According to r²SCAN, Se on As's site at the As core of the 90° Shockley partial in cubic GaAs (space group F-43m, #216) (Burgers vector 1/6⟨112⟩, line along ⟨110⟩, glide plane (111), core structure: glide set, with the double-period reconstruction, one defect per 16.0 Å of line) (remark: this method missed its lab check in Si; includes the potential of a charged line, which depends on the cell) has a binding energy to the dislocation (positive = attractive) for a mid-gap Fermi level, charge state -1 at the core and +1 in the bulk of 0.54 eV and a segregation energy to the dislocation for charge state +1, sign chosen so that positive means attraction of -0.10 eV.
According to r²SCAN, Ta on Si's site at the C core of the Frank partial of vacancy type in hexagonal SiC (space group P6_3mc, #186) (4H polytype, Burgers vector 1/4[0001], line along ⟨11-20⟩, fault plane (0001), lowest core structure found, one defect per 12.3 Å of line) (remark: this method missed its lab check in Si) has an Eb to the dislocation (Eb > 0 attractive), EF − E_VBM = 0.57 eV of 1.98 eV and an Eb to the dislocation (Eb > 0 attractive), EF − E_VBM = 1.74 eV of 2.30 eV.